Calculated properties

crystal; symmetry; case; functional; result
alpha-alumina; -; defect pair of Al-site Zn and Al-site Zr; DFT (r2SCAN); "charge-state transition level (2+/+) referenced to the VBM -0.17 eV; charge-state transition level (+/0) referenced to the VBM 0.18 eV; charge-state transition level (0/-) referenced to the VBM 5.88 eV"
YSc3O6; Ia-3; Y-site Mg; r2SCAN with HSE06 band edges; "charge-state transition level (0/-) referenced to the VBM 0.92 eV; charge-state transition level (0/-) under the CBM 4.49 eV"